Compound, Space group, Theory, Volume [A^3/atom]
SbAl2P2As, P3m1, GGA-PBEsol, 24